Simulation summary

At the DFT (r2SCAN) level, CoIn4Y in Cmcm, orthorhombic shows a field gradient Vzz (Y) of 5.12 ×10²¹ V/m², a field gradient's asymmetry (Y) of 0.12, a field gradient Vzz (Co) of -1.24 ×10²¹ V/m², a field gradient's asymmetry (Co) of 0.64, a quadrupole coupling size (Co) of 12.5 MHz and a highest NQR line (Co) of 2.57 MHz.
According to DFT (r2SCAN), Fe2HfSb in P6_3/mmc, hexagonal has a field gradient Vzz (Fe) of -3.59 ×10²¹ V/m², a field gradient's asymmetry (Fe) of 0.38, a field gradient Vzz (Hf) of -1.97 ×10²¹ V/m², a field gradient's asymmetry (Hf) of 0.74, a quadrupole coupling size (Hf) of 160 MHz and a highest NQR line (Hf) of 32.4 MHz.
According to DFT (r2SCAN), Ni15RhGe4 in P4/mmm has a field gradient Vzz (Rh) of -1.48 ×10²¹ V/m² and a field gradient's asymmetry (Rh) of 0.00.
According to DFT (r2SCAN), Ac2CaO6Zr in P2_1/c, monoclinic has a field gradient Vzz (Ca) of 0.61 ×10²¹ V/m², a field gradient's asymmetry (Ca) of 0.50, a quadrupole coupling size (Ca) of 0.602 MHz, a highest NQR line (Ca) of 0.126 MHz, a field gradient Vzz (Ac) of -28.3 ×10²¹ V/m² and a field gradient's asymmetry (Ac) of 0.23.